First-principles data

## (0001)-oriented β-Si$_3$N$_4$ with surface concentrations of 6.0 × 10¹⁴ NH$_2$/cm² and 6.0 × 10¹⁴ NH/cm², surface N atom (bonded to 2 Si, and to Si of the adsorbate; 1.4 Å below the adsorbate-free surface's top heavy atom) beside the adsorbed product of the step N-H* + N-SiH3* → (N)2SiH2* + H2 (earlier: SiH3(NiPr2) binds at N-H and loses NiPr2 as HNiPr2), coverage 0.67 × 10¹⁴ cm⁻²
r²SCAN on r²SCAN+rVV10 geometries results
remark: the product may have lower forms
Bader effective charge of nitrogen in the ground state: -2.31 e
N Bader charge (core-hole state, incl. hole charge): -1.73 e